## AlCo2Ga3 (No. 224)
WC results
remark: doubtful: it includes the strain energy of another functional's geometry
enthalpy of mixing ΔH_mix from the Fm-3m end members CoAl2 and CoGa2: -2.275 meV per atom